Computed values

DFT (PBEsol) gives a Zn substitutional on Cu in Al2CuNb (space group P4/mmm) (1 in 8) a substitution energy E_sub of 0.0 eV. HSEsol gives the (110) surface of VIr2Zn (space group P4/mmm) (5.9 Å film) (remark: doubtful) a DOS near EF (about ±0.2 eV) of 0.568 states/eV per atom.